Relaxed structures from a DFT study of Ga on Al's site near the interface of Al2O3 on cation-terminated In0.5Ga0.5As(001)

They can include metastable forms and reference structures, such as a clean host or a free molecule. Learned potentials proposed many of the starting structures, and made any amorphous part.

A periodic cell (Al57As48Ga29H2In28O98), relaxed in HSE06:
262
Lattice="11.849 0 0 0 11.7451 0 0.4268 0.5867 31.418" pbc="T T T"
In 6.512 5.631 0.025
In 0.499 0.089 0.079
Ga 9.09 3.129 0.084
O 7.888 10.582 0.134
Ga 2.668 3.303 0.249
In 11.424 6.601 0.28
In 6.154 0.042 0.472
Ga 2.931 9.149 0.851
Ga 8.979 9.262 0.852
As 4.404 4.727 1.533
As 7.659 1.803 1.664
As 10.269 4.697 1.661
As 1.695 1.66 1.839
As 1.553 7.46 1.833
As 7.54 7.454 1.757
As 10.567 10.763 1.887
As 4.445 10.61 2.014
In 0.063 3.214 3.127
In 5.947 3.261 3.089
Ga 9.042 0.361 3.226
Ga 3.12 6.078 3.195
Ga 8.904 6.065 3.249
In 6.02 8.953 3.298
In 0.103 9.108 3.325
Ga 3.031 0.338 3.401
As 1.702 4.63 4.639
As 7.654 10.536 4.63
As 4.488 1.792 4.725
As 10.333 1.832 4.72
As 7.539 4.624 4.702
As 4.357 7.584 4.741
As 10.32 7.566 4.681
As 1.702 10.543 4.8
In 6.06 0.241 6.139
In 0.117 6.122 6.123
Ga 8.98 9.071 6.137
In 11.911 0.307 6.169
Ga 3.059 3.213 6.162
Ga 8.944 3.223 6.191
In 5.998 6.131 6.178
Ga 3.049 9.076 6.236
As 1.686 1.753 7.634
As 4.407 4.67 7.648
As 10.349 4.683 7.623
As 7.6 7.626 7.622
As 10.331 10.544 7.618
As 4.446 10.555 7.643
As 7.608 1.725 7.651
As 1.667 7.596 7.651
Ga 3.056 0.278 9.089
Ga 8.981 0.258 9.105
In 6.011 3.205 9.109
In 11.93 3.209 9.108
Ga 3.046 6.136 9.101
Ga 8.986 6.16 9.074
In 6.013 9.078 9.121
In 11.912 9.078 9.098
As 1.662 10.559 10.545
As 4.413 1.742 10.571
As 10.352 1.721 10.58
As 1.661 4.705 10.57
As 7.62 4.701 10.55
As 4.426 7.577 10.574
As 10.345 7.593 10.58
As 7.614 10.541 10.58
In 6.05 0.308 12.032
Ga 3.033 3.232 11.999
Ga 8.991 3.235 12.008
Ga 3.008 9.049 11.968
Ga 8.964 9.047 12.032
In 11.942 0.26 12.074
In 6.05 6.148 12.073
In 11.942 6.153 12.089
As 4.399 10.514 13.361
As 1.654 1.825 13.488
As 7.626 1.821 13.491
As 4.42 4.661 13.485
As 10.362 4.651 13.544
As 10.319 10.496 13.498
As 7.649 7.595 13.577
As 1.667 7.657 13.551
Ga 3.078 0.281 14.755
Ga 8.991 0.302 14.889
Ga 3.06 6.131 14.929
In 5.989 9.149 14.894
In 5.971 3.204 15.009
In 11.933 3.231 15.1
Ga 9.019 6.075 15.061
In 11.814 9.012 15.061
As 1.607 10.715 16.217
As 4.509 1.482 16.338
As 7.46 10.772 16.307
As 4.508 7.573 16.376
As 10.366 1.605 16.491
As 7.641 4.557 16.525
As 1.77 4.721 16.482
As 10.39 7.452 16.667
Ga 2.909 9.064 17.409
Ga 8.764 9.119 17.495
Ga 3.075 2.924 17.631
In 6.421 6.457 17.799
In 0.417 0.51 18.005
Ga 8.866 2.831 18.009
O 1.535 8.016 18.151
In 6.097 0.4 18.279
In 0.496 6.21 18.284
O 7.388 8.17 18.389
O 1.617 2.14 18.572
O 7.843 1.51 18.938
O 4.346 3.344 18.941
H 9.631 3.721 19.029
O 2.847 10.025 19.087
O 8.771 10.17 19.113
O 3.387 6.03 19.508
O 4.369 0.713 19.606
Al 1.382 8.998 19.587
O 0.715 4.636 19.736
O 5.758 10.268 19.671
Al 4.593 4.849 19.787
O 6.084 5.841 19.786
Al 7.245 9.305 19.756
O 11.542 9.368 19.841
O 11.659 11.794 19.93
Al 1.159 2.974 20.055
Al 10.214 10.656 20.122
Al 4.071 10.799 20.144
O 11.804 6.977 20.441
Al 4.399 2.262 20.577
Al 8.033 1.493 20.759
O 11.489 2.517 20.828
O 6.3 2.227 20.92
O 2.292 8.328 20.944
Al 3.116 6.817 20.993
O 9.595 0.503 21.116
O 2.611 2.942 21.067
Al 0.464 5.528 21.219
O 7.226 8.219 21.192
Al 11.043 8.357 21.325
O 4.767 4.032 21.368
Al 6.221 6.725 21.354
O 9.623 9.545 21.393
O 8.593 3.111 21.513
Al 11.454 0.855 21.62
O 3.224 10.631 21.794
Al 6.742 3.706 21.921
O 7.373 11.959 21.941
Al 10.324 3.296 21.953
O 2.123 5.662 21.96
O 4.574 6.941 21.968
O 4.328 1.217 22.179
O 10.984 4.923 22.224
O 1.279 0.938 22.384
Al 3.066 4.097 22.402
O 6.949 5.457 22.364
O 9.943 7.407 22.461
Al 8.54 8.568 22.485
O 0.373 9.059 22.514
Al 2.188 9.257 22.462
Al 6.008 1.115 22.623
Al 9.016 11.515 22.805
Al 2.9 12.113 22.816
O 10.902 11.449 23.009
O 11.043 2.336 23.262
O 6.54 2.722 23.381
Al 10.317 6.048 23.486
O 1.644 3.749 23.608
O 4.165 4.787 23.644
O 2.91 8.102 23.62
O 8.598 9.982 23.655
Al 1.063 2.066 23.789
Al 3.863 6.585 23.816
O 7.669 7.715 23.827
Al 11.837 10.228 23.804
O 8.879 1.177 23.955
Al 7.3 6.03 24.048
O 1.822 10.33 24.057
O 8.99 5.201 24.241
O 6.202 0.482 24.394
O 2.823 1.261 24.37
O 11.789 6.366 24.44
Al 7.375 1.786 24.602
Al 1.227 5.12 24.723
O 5.354 6.888 24.685
Al 10.342 1.696 24.915
Al 2.431 8.977 25.082
Al 8.225 8.961 25.089
O 12.12 1.462 25.238
Ga 5.078 4.538 25.204
O 2.671 5.954 25.249
O 11.059 9.566 25.232
O 6.872 4.82 25.255
O 6.407 9.569 25.402
O 9.515 7.581 25.561
Al 8.592 4.159 25.715
Al 11.435 7.776 25.704
O 10.282 3.374 25.794
Al 3.701 1.398 25.904
Al 5.439 8.186 25.887
Al 6.125 11.242 25.874
O 4.66 2.927 26.03
O 7.88 2.538 26.054
O 1.279 8.318 26.206
O 3.76 8.763 26.198
O 9.781 0.514 26.288
O 1.073 4.315 26.304
O 4.611 11.776 26.571
O 8.632 9.715 26.689
Al 10.32 10.515 26.697
Al 0.756 1.05 26.844
O 4.539 5.344 26.922
Al 2.648 5.11 27.022
O 2.414 1.454 27.144
Al 11.464 3.675 27.096
O 11.173 6.575 27.056
Al 9.41 6.664 27.058
O 6.596 7.482 27.081
O 12.114 11.179 27.064
O 6.979 12.078 27.224
O 8.755 5.058 27.262
Al 8.493 1.303 27.382
Al 2.634 8.098 27.58
Al 4.865 3.656 27.77
O 11.582 2.077 27.879
O 1.949 6.46 27.981
Al 7.663 8.849 28.027
Al 5.621 6.334 28.113
O 3.108 3.797 28.211
O 10.853 9.454 28.211
O 4.195 7.568 28.387
O 6.093 9.709 28.447
Al 5.443 12.115 28.377
O 4.929 2.095 28.524
O 8.781 2.686 28.535
O 6.281 4.62 28.472
Al 12.141 6.213 28.451
O 8.888 7.476 28.465
Al 0.396 10.41 28.613
Al 8.021 4.237 28.721
O 11.789 4.5 28.689
O 1.99 9.526 28.675
Al 3.098 1.942 28.773
O 9.267 12.078 28.843
Al 10.623 1.387 29.243
O 3.739 11.893 29.157
Al 5.22 8.56 29.417
Al 10.016 8.48 29.457
O 8.473 9.519 29.505
O 6.191 7.102 29.748
O 11.466 7.188 29.685
O 11.795 11.759 29.725
Al 3.051 10.462 29.759
Al 8.1 11.169 29.79
O 1.736 2.12 29.932
O 6.541 12.025 29.85
Al 0.658 3.529 30.025
O 8.32 4.755 30.444
O 10.902 2.678 30.561
O 4.197 9.361 30.577
H 4.144 3.256 30.695
O 1.5 4.636 31.08
O 10.455 8.789 31.186
O 2.164 10.762 31.244

A periodic cell (Al57As48Ga29H2In28O98, charge -1, net moment 1 μB), relaxed in HSE06:
262
Lattice="11.849 0 0 0 11.7451 0 0.4268 0.5867 31.418" pbc="T T T"
In 6.594 5.518 0.015
In 0.47 0.098 0.055
Ga 9.139 3.122 0.076
O 7.908 10.596 0.121
Ga 2.666 3.383 0.325
In 11.399 6.598 0.309
In 6.172 0.047 0.461
Ga 2.917 9.156 0.86
Ga 8.964 9.261 0.892
As 4.287 4.883 1.574
As 7.631 1.851 1.656
As 10.231 4.714 1.694
As 1.648 1.679 1.833
As 7.466 7.529 1.78
As 1.497 7.509 1.867
As 10.536 10.806 1.892
As 4.426 10.646 2.007
In 5.876 3.359 3.011
In 11.885 3.24 3.142
Ga 8.988 0.394 3.225
Ga 8.836 6.132 3.239
Ga 3 6.094 3.262
In 5.999 9.013 3.334
In 0.057 9.164 3.34
Ga 3 0.378 3.389
As 4.458 1.855 4.702
As 10.29 1.86 4.727
As 1.613 4.655 4.719
As 7.489 4.657 4.688
As 10.277 7.61 4.696
As 7.612 10.598 4.679
As 4.304 7.63 4.753
As 1.68 10.582 4.812
In 6.009 0.315 6.144
Ga 8.941 9.11 6.148
In 11.877 0.342 6.166
Ga 3.025 3.239 6.171
Ga 8.896 3.261 6.181
In 5.953 6.168 6.162
In 11.892 6.168 6.162
Ga 3.02 9.112 6.249
As 1.655 1.777 7.649
As 10.289 4.713 7.648
As 7.561 7.651 7.63
As 10.304 10.578 7.632
As 7.573 1.769 7.67
As 4.378 4.703 7.657
As 1.631 7.631 7.67
As 4.414 10.602 7.656
Ga 3.023 0.307 9.102
Ga 8.952 0.292 9.105
In 5.981 3.248 9.12
In 11.897 3.242 9.104
Ga 3.016 6.166 9.103
Ga 8.938 6.19 9.091
In 5.983 9.114 9.116
In 11.883 9.114 9.108
As 4.388 1.773 10.583
As 10.328 1.751 10.589
As 1.635 4.729 10.576
As 7.589 4.729 10.581
As 4.402 7.608 10.58
As 10.316 7.622 10.59
As 1.636 10.585 10.566
As 7.591 10.567 10.586
In 6.029 0.335 12.031
Ga 3.008 3.258 12.002
Ga 8.971 3.26 12.017
Ga 2.988 9.072 11.974
Ga 8.941 9.074 12.038
In 11.916 0.289 12.079
In 6.021 6.183 12.084
In 11.917 6.179 12.088
As 4.384 10.536 13.366
As 1.638 1.845 13.497
As 7.612 1.839 13.5
As 4.399 4.684 13.493
As 10.3 10.519 13.509
As 10.348 4.672 13.554
As 7.634 7.618 13.59
As 1.65 7.674 13.558
Ga 3.063 0.3 14.758
Ga 8.979 0.326 14.899
Ga 3.043 6.149 14.935
In 5.976 9.173 14.897
In 5.956 3.225 15.005
In 11.924 3.254 15.104
Ga 9.005 6.092 15.067
In 11.801 9.03 15.061
As 1.599 10.727 16.222
As 4.509 1.493 16.334
As 7.459 10.781 16.318
As 4.502 7.588 16.377
As 10.365 1.623 16.498
As 7.63 4.568 16.529
As 1.766 4.733 16.492
As 10.387 7.462 16.672
Ga 2.904 9.075 17.407
Ga 8.766 9.126 17.501
Ga 3.08 2.931 17.628
In 6.413 6.47 17.798
In 0.412 0.518 18.011
Ga 8.866 2.849 18.012
O 1.54 8.018 18.155
In 6.105 0.408 18.275
In 0.49 6.217 18.292
O 7.391 8.176 18.392
O 1.628 2.139 18.57
O 7.86 1.511 18.935
O 4.358 3.34 18.938
H 9.624 3.747 19.032
O 2.853 10.026 19.092
O 8.783 10.168 19.124
O 3.408 6.026 19.51
O 4.379 0.706 19.597
Al 1.395 8.996 19.594
O 0.736 4.634 19.737
O 5.765 10.259 19.681
Al 4.612 4.842 19.787
O 6.1 5.836 19.784
Al 7.255 9.305 19.765
O 11.553 9.36 19.849
O 11.675 11.787 19.937
Al 1.174 2.971 20.055
Al 10.231 10.652 20.13
Al 4.084 10.792 20.145
O 11.817 6.969 20.444
Al 4.413 2.254 20.572
Al 8.052 1.48 20.756
O 11.5 2.511 20.812
O 6.316 2.212 20.911
O 2.307 8.319 20.946
Al 3.137 6.81 20.997
O 9.613 0.493 21.118
O 2.628 2.934 21.065
Al 0.484 5.521 21.222
O 7.244 8.209 21.193
Al 11.059 8.351 21.331
O 4.786 4.018 21.364
Al 6.239 6.715 21.355
O 9.637 9.541 21.402
O 8.61 3.099 21.508
Al 11.467 0.858 21.636
O 3.244 10.615 21.796
Al 10.341 3.288 21.945
Al 6.758 3.689 21.918
O 7.387 11.934 21.922
O 2.143 5.652 21.96
O 4.594 6.933 21.971
O 4.346 1.199 22.165
O 11.006 4.911 22.223
O 1.302 0.922 22.376
Al 3.084 4.086 22.404
O 6.966 5.44 22.355
O 9.961 7.396 22.459
Al 8.555 8.553 22.488
O 0.39 9.046 22.518
Al 2.206 9.243 22.468
Al 6.026 1.092 22.609
Al 9.03 11.488 22.8
Al 2.921 12.098 22.811
O 10.917 11.428 23.015
O 11.067 2.297 23.23
O 6.558 2.697 23.37
Al 10.34 6.039 23.489
O 1.66 3.734 23.604
O 4.186 4.771 23.642
O 2.927 8.086 23.623
O 8.607 9.961 23.66
Al 1.098 2.045 23.788
Al 3.879 6.568 23.826
O 7.686 7.689 23.821
Al 11.854 10.211 23.815
O 8.89 1.162 23.934
Al 7.323 6.004 24.04
O 1.841 10.315 24.059
O 9.011 5.169 24.207
O 2.848 1.255 24.358
O 11.816 6.346 24.438
O 6.218 12.196 24.371
Al 7.386 1.759 24.595
Al 1.252 5.101 24.731
O 5.371 6.859 24.695
Al 10.37 1.654 24.889
Al 8.237 8.93 25.094
Al 2.452 8.963 25.088
O 12.146 1.415 25.218
Ga 5.1 4.536 25.213
O 6.901 4.788 25.237
O 11.076 9.534 25.233
O 2.698 5.933 25.254
O 6.417 9.535 25.393
O 9.54 7.54 25.544
O 10.319 3.338 25.746
Al 8.63 4.122 25.677
Al 11.463 7.752 25.709
Al 3.721 1.387 25.899
Al 5.452 8.157 25.908
Al 6.126 11.209 25.85
O 7.907 2.506 26.043
O 4.691 2.909 26.017
O 1.301 8.295 26.203
O 3.777 8.747 26.2
O 9.801 12.207 26.243
O 1.098 4.289 26.301
O 4.616 11.748 26.542
O 8.646 9.674 26.691
Al 10.336 10.476 26.709
Al 0.774 1.019 26.838
O 4.574 5.321 26.935
Al 2.674 5.087 27.04
O 2.431 1.437 27.13
Al 11.479 3.652 27.082
Al 9.44 6.637 27.055
O 11.203 6.562 27.063
O 6.63 7.447 27.071
O 12.129 11.148 27.061
O 8.824 5.01 27.216
O 6.986 12.044 27.189
Al 8.522 1.225 27.337
Al 2.649 8.079 27.591
O 11.599 2.053 27.847
Al 4.909 3.623 27.766
O 1.962 6.438 27.988
Al 7.669 8.807 28.036
Al 5.676 6.298 28.128
O 3.148 3.77 28.205
O 10.861 9.431 28.224
O 6.365 4.557 28.425
O 4.215 7.543 28.375
O 6.091 9.673 28.441
Al 5.457 12.072 28.369
O 4.95 2.057 28.509
O 8.929 2.602 28.468
Al 12.154 6.192 28.475
O 8.909 7.446 28.456
Al 0.394 10.405 28.629
Al 8.122 4.154 28.661
O 11.809 4.472 28.676
O 1.991 9.508 28.677
Al 3.118 1.92 28.767
O 9.274 12.001 28.792
O 3.755 11.859 29.136
Al 10.565 1.42 29.195
Al 5.229 8.52 29.435
Al 10.018 8.455 29.475
O 8.465 9.477 29.513
O 6.211 7.066 29.736
O 11.474 7.175 29.702
O 11.773 11.768 29.706
Al 3.057 10.441 29.759
Al 8.114 11.134 29.786
O 6.561 12.002 29.831
O 1.758 2.103 29.913
Al 0.679 3.507 30.024
O 8.523 4.668 30.302
O 10.935 2.645 30.56
O 4.193 9.335 30.584
H 4.127 3.302 30.764
O 1.484 4.642 31.073
O 10.434 8.78 31.207
O 2.16 10.771 31.23
